Computed values

a-InGaZnO₄ (cooling rate 3 K/ps), O atom (bonded to 1 In, 1 Ga and 1 Zn; 3.57 Å from the defect) at interstitial H (charge +1; as a hydroxyl; nearest metals Zn at 2.3 Å, In at 2.7 Å, In at 2.7 Å, In at 2.8 Å and Zn at 3.0 Å); LAK on r2SCAN geometries (remark: such values missed their lab check; a learned potential made the glass); NQCC C_Q for ¹⁷O 4.30 MHz